Formula & Space group & Case & Functional & Remark & Result \\
\hline
K2SrGeCl6 & R3 & - & DFT-PBEsol & doubtful & orientationally averaged effective hole mass (harmonic average) 1.334 mₑ \\
Li2In2Se3Te & C2 & - & DFT-PBEsol & - & orientationally averaged effective hole mass (harmonic average) 0.389 mₑ; isotropic shear modulus μ (Hill approximation) 12.65 GPa; modulus of elasticity (Hill average) 33.43 GPa; νH 0.321; isotropic aggregate VP 3.224 km/s \\
Li4HgN2 & R-3m & - & PET-OMAD-S (machine-learned potential) & - & isotropic shear modulus μ (Hill approximation) 46.53 GPa; modulus of elasticity (Hill average) 113.3 GPa; stiffness matrix element C11 120.1 GPa; stiffness matrix element C12 22.31 GPa; stiffness matrix element C13 28.44 GPa; stiffness matrix element C33 230.2 GPa \\
Ba2IrZnO6 & Fm-3m & +2% biaxial strain in the (001) plane, other dimensions held & PBEsol+SOC & not the ground state & density of states N(E) averaged over approximately EF ± 0.2 eV 0.471 states/eV per atom; maximum spin magnetic moment on a single atom 0.924 μB; largest single-atom μ_orb (magnitude) 0.090 μB \\
ScKSe2 & R3m & - & optB88-vdW & doubtful: it includes the strain energy of another functional's geometry & formation energy per atom -1.70 eV atom⁻¹ \\
Si3GeS4Se4 & Imm2 & - & SevenNet-l3i5+D3(BJ) (machine-learned potential) & doubtful: it relaxed to a cell whose proportions differ from the given one's by over 8% & B0 17 GPa \\
Cs3FBr2 & P-3m1 & - & DFT (r2SCAN) & - & frequency of the lowest Γ-point optical mode (negative values denote imaginary frequencies) 38.89 cm-1 \\
PNO & I212121 & - & DFT (r2SCAN) & - & cell volume per atom 12.4 Å3/atom \\
CsNa2F3 & Immm & - & HSE06+BSE & - & binding energy of the first direct exciton 1.515 eV; E_opt (first bright exciton) 6.265 eV; 589 nm refractive index with excitonic contributions included 1.545 \\
AsTe2 & C2/m & shear strain of +4.5% between the [001] and [010] directions & DFT-PBEsol & - & frequency of the lowest Γ-point optical mode (negative values denote imaginary frequencies) 43.55 cm-1 \\
NaHg2AlS4 & I-42m & - & PET-OMat-S+D3(BJ) (machine-learned potential) & without LO-TO splitting & maximum zone-center phonon frequency (no LO-TO splitting) 447 cm-1 \\
KIF2 & P63/mmc & +3% (10-10) biaxial strain & WC & - & energy relative to the unstrained structure 4.694 meV atom⁻¹; ⟨σ∥⟩ (tension positive) 0.908 GPa \\
MgCd3S2Se2 & R-3m & - & PET-OMAD-S (machine-learned potential) & - & formation energy per atom -0.72 eV atom⁻¹ \\
Rb3KS2 & P-4m2 & - & TASK & - & CBM effective mass 0.44 mₑ \\
TiSnS4 & P3m1 & under biaxial strain of -3% in the (0001) plane, other dimensions fixed & PET-OMat-S+D3(BJ) (machine-learned potential) & without LO-TO splitting & maximum zone-center phonon frequency (no LO-TO splitting) 395 cm-1 \\
PbHg2ZnTe4 & Pmm2 & - & r2SCAN0 & - & cell volume per atom 35.7 Å3/atom \\
Cr3N & P6322 & -3% (0001) biaxial strain & HSE12s & - & calculated energy band gap 0.00 eV \\
ordered Cs0.5Rb1.5Te & P-4m2 & - & DFT (LDA) & - & cell volume per atom 48.8 Å3/atom \\
CaAuB & P-6m2 & - & DFT-PBEsol & - & calculated energy band gap 0.00 eV \\
Sn9Si & I-4 & - & optB86b-vdW & - & density of states N(E) averaged over approximately EF ± 0.4 eV 0.080 states/eV per atom \\
BeCd2O3 & Imm2 & in the BeMg2O3 lattice & hybrid DFT (HSE06) & - & calculated Eg (direct) 2.251 eV \\
Al3NP2 & C222 & - & DFT-PBEsol & - & frequency of the lowest Γ-point optical mode (negative values denote imaginary frequencies) 131.2 cm-1 \\
VSnO4 & I41md & - & GAM & - & density of states N(E) averaged over approximately EF ± 0.4 eV 0.370 states/eV per atom; spin polarization near the Fermi level 99.99 %; maximum spin magnetic moment on a single atom 1.173 μB \\
Zr2Ta2SiGe & Imma & - & GAM & - & formation energy per atom -0.70 eV atom⁻¹ \\
Ga2Al3P4As & Imm2 & -2.4% (010) biaxial strain & DFT-PBEsol & doubtful & εs 11.4 \\
Zr4PdAg & Cmmm & - & rMS-RPBEl & - & cell volume per atom 20.7 Å3/atom \\
Hf2Nb2C3N & Pmmm & - & DFT-PBEsol & without LO-TO splitting & maximum zone-center phonon frequency (no LO-TO splitting) 698 cm-1 \\
VCo3Al2 & P4/mmm & uniaxially strained by +1.2% along [001] & PBEsol+SOC & - & magnetic moment 0.35 Bohr magnetons per atom \\
Li2BaSrSb2 & P-3m1 & - & PET-OMAD-S+D3(BJ) (machine-learned potential) & without LO-TO splitting & maximum zone-center phonon frequency (no LO-TO splitting) 367 cm-1 \\
MgCdHg2S4 & I-42m & - & DFT (r2SCAN) & - & CBM effective mass 0.14 mₑ \\
Mg2HfO4 & C2/m & - & DFT (r2SCAN) & - & maximum phonon frequency at Γ (simulation cell) 734.6 cm-1 \\
SrTlClBr2 & P21/m & - & PET-OMAD-S (machine-learned potential) & - & formation energy per atom -1.79 eV atom⁻¹ \\